[PBE+D3(BJ)] Sn2GeSSe5 (space group Cm), sheet, 2 layers: cleavage energy = 0.39 J/m2
[DFT-PBE] HfWN2 (space group #187): lattice constant a = 2.947 Å, lattice constant c = 5.900 Å
[DFT (r2SCAN)] Hf2TiVO8 (space group #6): largest spin moment on one atom = 0.728 μB
[SevenNet-0 (machine-learned potential)] TiVO4 (space group #63): shear modulus (Hill average) = 28.83 GPa, Young's modulus (Hill average) = 77.11 GPa, highest zone-centre vibration of the computed cell = 776.1 cm⁻¹, Poisson's ratio (Hill average) = 0.337, longitudinal speed of sound in a polycrystal = 5.711 km/s, transverse speed of sound in a polycrystal = 2.831 km/s